When the Σ33 (441)[1-10] symmetric tilt grain boundary in fcc Rh is calculated with r²SCAN + Landauer transport (remark: this method missed its lab check; a lower structure may exist; may depend on the cell's size), the RA product is 0.397 fΩ m², the average reflection probability R is 47.7 % and the G/A (Landauer) is 1.202 ×10¹⁵ S/m². When the superlattice intrinsic stacking fault on (1 1 1) with displacement vector 1/3[-1 -1 2] in L12 Al3Lu is calculated with LAK + Landauer transport (remark: the same calculation in r2SCAN missed its lab check on pure metals' clean boundaries), the RA product is 0.574 fΩ m², the average reflection probability R is 23.7 % and the G/A (Landauer) is 0.4129 ×10¹⁵ S/m². When Al-terminated theta-CuAl2(110) joined to Al2-terminated theta-CuAl2(110) through 8.2 × 10¹⁴ atoms cm⁻² of nitrogen (listed from the bottom up, close-packed rows parallel) is calculated with PBEsol + Landauer transport (remark: the same calculation in r2SCAN missed its lab check on sharp joins of pure metals; an idealized interface; a lower structure may exist), the RA product is 2.45 fΩ m², the average reflection probability R is 69.3 % and the G/A (Landauer) is 0.2832 ×10¹⁵ S/m². We ran r²SCAN + Landauer transport on Ru substituting for Al at the asymmetric 35.4° grain boundary (1 -4 1)/(-11 -4 5) (Σ27) in CsCl-type RuAl (lowest arrangement found, 3.53 antisite atoms per nm²) (remark: this method missed its lab check on pure metals' clean boundaries; without spin, though a magnetic state lies lower) and found that its RA product is 1.77 fΩ m², its electron reflection coefficient R (mean), (1 -4 1) side incidence is 69.7 %, its electron reflection coefficient R (mean), (-11 -4 5) side incidence is 70.8 % and its G/A (Landauer) is 0.3966 ×10¹⁵ S/m².